First-principles data

Formula	System	Method	Remark	Vacuum work function [eV]
NbFe4B2	(100) slab, about 8 Å thick (on the ordered crystal's own axes), with Os for the outermost Fe	DFT (r2SCAN)	doubtful: the cells may be in different spin or electronic states, so their differences needn't come from the stated change	5.1